crystal, symmetry, system, method, formation energy [eV per atom], observed
Zr32PtTe31, "Cm, monoclinic", treated as non-magnetic, r2SCAN, -0.99, -
MgBa2Li3Sb4, "P-4m2, tetragonal", -, r2SCAN+rVV10, -0.98, -
Ta4Nb4Ru, I4/mmm, -, r2SCAN+rVV10, -0.17, -
Pt3Sn2Sb4, Pm, -, r2SCAN, -0.50, -
AlZnON, "Pca21, orthorhombic", -, r2SCAN, -1.69, -
Ir2B, "P63/mmc, hexagonal", -, r2SCAN, -0.15, -
InAsSe, "C2/m, monoclinic", -, optB86b-vdW, -0.27, -
ordered BeGeAs1.5P0.5, "C2, monoclinic", -, r2SCAN+rVV10, -0.27, -
TcGa20Sc11O48, "F222, orthorhombic", treated as non-magnetic, r2SCAN, -2.60, -
La2MgSnO6, P21/c, -, r2SCAN, -3.08, -
YbPb15Se16, "Im-3m, cubic", treated as non-magnetic, r2SCAN+rVV10, -0.77, -
LiSc2O3, Cmmm, -, r2SCAN, -3.21, -
SnHgAg2Te2S2, "P1, triclinic", treated as non-magnetic, r2SCAN+rVV10, -0.20, -
SnZnAs2, "R3m, rhombohedral", -, r2SCAN+rVV10, -0.21, "SnZnAs2 (I-42d): formation enthalpy = -58.6 kJ/mol, or -0.152 eV/atom"
MnYSi, "P4/nmm, tetragonal", treated as non-magnetic, r2SCAN+rVV10, -0.35, -
Sc6Ba5O14, "Cmc21, orthorhombic", -, PBE0, -3.25, -
Zn15SrSi8O32, "P1, triclinic", -, r2SCANh, -2.33, -
InRhHo, "P-62m, hexagonal", -, r2SCAN, -0.86, -
Rb4BiSbI10O30, "C2, monoclinic", -, r2SCANh, -0.68, -
Mn5Co6Al, Cmmm, -, r2SCAN, -0.20, -
ScAgBa2O4, "P4/mmm, tetragonal", -, r2SCAN, -2.72, -
VCu16Ca15O32, "Fmm2, orthorhombic", -, r2SCAN+U, -2.01, -
Cu8FeGa7O16, P1, -, r2SCAN, -1.32, -
RuMo11Si24, "P1, triclinic", -, r2SCAN, -0.41, -